We ran HSE06 ΔSCF on r2SCAN+rVV10 geometries on an N atom (in C3H8N; bonded to 2 C, and to Si of the surface) of the adsorbed product of the step Hf(NEtMe)4 → Hf(NEtMe)3* + NEtMe* on bare β-Si3N4(0001) (coverage 0.67 per nm²) (remark: its lab check passed, but had no case like this; the surface is metastable, as it has a lower form; the product may have lower forms) and found that its N 1s binding energy (referenced to the vacuum level of the adsorbate-free surface, calibrated to one measured line) is 403.41 eV and its N 1s chemical shift referenced to the substrate's own N 1s line is 0.75 eV.